Computed values

compound	case	functional	remark	segregation energy from the film's middle (negative if favorable) [eV per Be]
substrate-free Hf0.5Zr0.5O2 film with a thickness of 6 cation layers, cut parallel to the (100) plane of the polar Pca21 crystal	c as polar axis, alternating Hf and Zr planes, 1×2 cell, no passivation, 1 Be for Hf with 1 O vacancy per cell of 51 Å², dopants in the top cation layer at the face lower in vacuum level before doping	one-shot HSE06 on r²SCAN+rVV10 orbitals and geometries	the same calculation in r2SCAN+rVV10 missed its lab check; the doped film is only metastable with the dopants in the middle; includes a rearrangement of a face with the dopants in the middle	-2.895